First-principles data

Crystal	Space group	System	Method	Remark	Result	experimental value
monoclinic FrRbAg2TeSe	No. 12	-	DFT-r2SCAN	-	E_f -0.77 eV atom⁻¹	-
Pb2AlTaO6	Fm-3m	-	MS2	doubtful: it includes the strain energy of another functional's geometry	E_f -2.21 eV atom⁻¹	-
orthorhombic MnNi5	No. 65	-	MEAM (force field)	-	GH 78.49 GPa; VRH Young's modulus 205.7 GPa; Voigt-Reuss-Hill Poisson ratio ν_VRH 0.310; polycrystalline P-wave velocity 5.752 km/s; isotropic aggregate VS 3.015 km/s; Debye temperature derived from elastic moduli 449.2 K	-
monoclinic CdZn3Hg2S5Se	No. 8	-	r²SCAN-L	-	electron effective mass m* 0.10 m₀	-
cubic Ta2NbRu	No. 225	-	rMS-RPBEl	-	electronic density of states near the Fermi level (within about 0.2 eV) 0.638 states/eV per atom; average Fermi velocity 5.003 10⁵ m/s	-
orthorhombic Ti6HfNb2In3	No. 65	-	DFT-PBEsol	-	electronic density of states near the Fermi level (within about 0.4 eV) 1.182 states/eV per atom; GH 42.79 GPa; VRH Young's modulus 114.2 GPa; highest Γ-point phonon frequency of the simulation cell 244.6 1/cm; energy relative to the composition-weighted average of Ti2NbIn and Ti2HfIn in their P4/mmm forms 6.116 meV atom⁻¹; Voigt-Reuss-Hill Poisson ratio ν_VRH 0.335	-
tetragonal ordered AuMg0.5Zn0.5	No. 123	same cell size and shape as Au2AgZn	DFT-r2SCAN	-	average distance from each atom to its closest neighbor 2.782 Å; mean distance between the magnesium site and the 12 closest atoms 2.903 Å	-
monoclinic NiGe3Se2Te2	No. 8	same cell size and shape as SnGe3Se2Te2	DFT-r2SCAN	-	electronic density of states near the Fermi level (within about 0.2 eV) 0.578 states/eV per atom	-
Mg3ZnS4	Cmmm	-	DFT-r2SCAN	-	atomic volume 17.2 Å³/atom	-
NbNi2In	Fm-3m	-	DFT-HSE06	without LO-TO splitting	highest Γ-point phonon frequency 195 1/cm	-
tetragonal ScTaP2	No. 123	same cell size and shape as ScZrP2	DFT-r2SCAN	-	ab-plane ρ × λ 9.989 10⁻¹⁶ Ω m²; ρλ along the c-axis 9.026 10⁻¹⁶ Ω m²	-
tetragonal Ra2SeF2	No. 139	-	DFT-PBEsol	doubtful	directionally averaged hole effective mass (harmonic mean) 1.056 m₀	-
TaNb2Mo2Rh	I4mm	at 8 GPa	PET-OMAD-S (machine-learned potential)	-	atomic volume 15.6 Å³/atom	-
rhombohedral Zn2Cu3Ge	No. 166	same cell size and shape as Mg2Cu3Ge	DFT-r2SCAN	-	ρλ along the c-axis 11.41 10⁻¹⁶ Ω m²	-
monoclinic MgMoO4	No. 14	-	GAM	-	E_f -2.00 eV atom⁻¹	MgMoO4 (C2/m): formation enthalpy -329.9 kcal/mol (298 K)
cubic Sr2Sn	No. 225	-	PBE0	-	calculated Eg^dir 1.528 eV	-
orthorhombic TiCoPtAl	No. 22	-	HISS	doubtful: the average over energy may be far from the value at the Fermi level itself, and can even change the other way	electronic density of states near the Fermi level (within about 0.4 eV) 0.095 states/eV per atom	-
tetragonal Fe2Ni3Ag	No. 123	-	DFT-r2SCAN	doubtful: it relaxed to a cell whose proportions differ from the given one's by over 8%	atomic volume 12.2 Å³/atom	-
SiGe4C	P3m1	+0.75% uniaxial strain along [1-100]	DFT-r2SCAN	without LO-TO splitting	highest Γ-point phonon frequency 645 1/cm	-
CaAuZn2Si	I4mm	-1.2% uniaxial strain along [100]	HISS	-	electronic density of states near the Fermi level (within about 0.2 eV) 0.258 states/eV per atom; strain energy per atom 0.954 meV atom⁻¹; uniaxial stress (+ tensile, − compressive) -1.470 GPa	-
orthorhombic Mg2GeO4	No. 70	-	WC	-	calculated Eg^dir 3.231 eV	Mg2GeO4 (spinel, Fd-3m): optical gap 5.1 eV (film, spectroscopic ellipsometry)
tetragonal Ba2CoAgN	No. 123	-	HISS	-	electronic density of states near the Fermi level (within about 0.4 eV) 0.407 states/eV per atom	-
tetragonal Cd4MgS4Te	No. 119	-	DFT-PBEsol	-	electron effective mass m* 0.12 m₀	-
SrCaSc4O8	F-43m	-	PET-OMat-S (machine-learned potential)	-	frequency of the lowest Γ-point optical mode (negative values denote imaginary frequencies) 131.1 1/cm	-